Calculated properties

Sc2FeCo3 [R-3m, no. 166], nickel-for-iron substitution (Ni_Fe), 1 out of 4 / PBEsol / substitution energy E_sub -0.1 eV
RuFeTe4 [P2/m, no. 10], sulfur-for-tellurium substitution (S_Te) (3-fold site), 1 out of 16 / r²SCAN / substitution energy E_sub 0.2 eV
CrTiWN3 [P3m1, no. 156], nickel-for-chromium substitution (Ni_Cr), 1 out of 4 / r²SCAN (remark: doubtful: the cells may be in different spin or electronic states, so their differences needn't come from the stated change) / substitution energy E_sub 0.3 eV
Pt5GaAs [P4/mmm, no. 123], tin-for-arsenic substitution (Sn_As), 1 out of 4 / MACE-MPA-0 (machine-learned potential) / substitution energy E_sub 0.2 eV
ordered In0.25Ga0.75As [Pm, no. 6], germanium-for-arsenic substitution (Ge_As) (site 3 of 4), 1 out of 16 / BEEF-vdW (remark: doubtful: it includes the strain energy of another functional's geometry) / substitution energy E_sub 1.1 eV
TiPt4Ni3Si8 [Pm, no. 6], cobalt-for-platinum substitution (Co_Pt) (site 2 of 4), 1 out of 8 / PET-OMat-S (machine-learned potential) / substitution energy E_sub 0.5 eV
Ta2NiAl3 [R-3m, no. 166], lead-for-aluminum substitution (Pb_Al), 1 out of 12 / r2SCAN+SOC / substitution energy E_sub 2.8 eV
Sr3Al2As4 [C2/c], Ni substituting for Al, 1 in 8 / r2SCAN+rVV10 (remark: doubtful: it includes the strain energy of another functional's geometry) / substitution energy E_sub 2.2 eV
Li2PbGeCl6 [R3, no. 146], sodium-for-lithium substitution (Na_Li) (site 1 of 2), 1 out of 6 / MACE-MPA-0 (machine-learned potential) / substitution energy E_sub 0.0 eV
Nb3CrAl2C2 [P3m1, no. 156], indium-for-aluminum substitution (In_Al) (15-fold site), 1 out of 8 / r2SCAN+SOC / substitution energy E_sub 0.5 eV
SnZrCl6 [R-3, no. 148], silver-for-tin substitution (Ag_Sn), 1 out of 4 / HSE06 (remark: doubtful: it includes the strain energy of another functional's geometry) / substitution energy E_sub 2.5 eV
PtCu3 [Pm-3m], Li substituting for Cu, 1 in 24 / r2SCAN+rVV10 / substitution energy E_sub -0.4 eV
Sr2HgPBi [P-1, no. 2], tin-for-bismuth substitution (Sn_Bi), 1 out of 6 / r²SCAN / substitution energy E_sub 0.6 eV
copper aluminum ditelluride [I-42d, no. 122], beryllium-for-aluminum substitution (Be_Al), 1 out of 8 / LDA (remark: doubtful: it includes the strain energy of another functional's geometry) / substitution energy E_sub 0.5 eV
ordered Zr0.5Ti0.5NiGe2 [P4mm, no. 99], arsenic-for-germanium substitution (As_Ge) (site 1 of 3), 1 out of 16 / BEEF-vdW (remark: doubtful: it includes the strain energy of another functional's geometry) / substitution energy E_sub -0.3 eV
MgCd2S3 [Immm, no. 71], phosphorus-for-sulfur substitution (P_S) (site 2 of 2), 1 out of 15 / PBEsol / substitution energy E_sub 2.5 eV
Hf6GeAs2 [P31m, no. 157], zirconium-for-hafnium substitution (Zr_Hf) (12-fold site), 1 out of 18 / HSE06 (remark: doubtful: it includes the strain energy of another functional's geometry) / substitution energy E_sub -0.2 eV
stibnite antimony trisulfide [Pnma, no. 62], rhenium-for-antimony substitution (Re_Sb) (5-fold site), 1 out of 16 / r2SCAN+rVV10 / substitution energy E_sub 1.6 eV
Pb3Sn2S3Se2 [Cm, no. 8], antimony-for-selenium substitution (Sb_Se) (next to 6 Pb), 1 out of 6 / PBEsol / substitution energy E_sub 1.7 eV
MgAl2O4 [Cmcm], Ge substituting for Mg, 1 in 6 / HSE06 / substitution energy E_sub 5.5 eV
Co2NiAgAl4 [C2/m, no. 12], iridium-for-cobalt substitution (Ir_Co), 1 out of 8 / SevenNet-l3i5 (machine-learned potential) / substitution energy E_sub -0.7 eV
gamma-CuTi-type TiAg, copper-for-silver substitution (Cu_Ag), 1 out of 16 / vdW-DF2 / substitution energy E_sub 0.1 eV
ordered ZnSn0.5Si0.5N2 [Pmn2_1, no. 31], bismuth-for-silicon substitution (Bi_Si), 1 out of 4 / SevenNet-0 (machine-learned potential) / substitution energy E_sub 5.7 eV
rocksaline MgMoN2, beryllium-for-magnesium substitution (Be_Mg), 1 out of 8 / PBEsol / substitution energy E_sub 1.4 eV